{"compound": "(110)-oriented copper with 11.2 × 10¹⁴ bromine atoms/cm² added to its bare surface", "system": "recoil ejection of Br from the surface, kick along the outward normal to the Br atom, which has 2 Br-Cu bonds to the surface and is outermost, 0.72 nm² cell at 0 K, one trajectory after a recoil of 4.446 eV", "method": "r2SCAN molecular dynamics", "largest force drawing Br back toward the surface [eV/Å]": 1.96, "height of the Br atom above its initial position when the force peaks [angstrom]": 0.97, "polar emission angle as the Br comes clear of the surface [degrees]": 27, "in-plane kinetic energy of Br on leaving the surface [eV]": 0.11, "slab kinetic energy as the Br atom clears the surface [eV]": 0.51, "maximum slab-atom displacement d_max as the Br clears the surface [angstrom]": 0.75}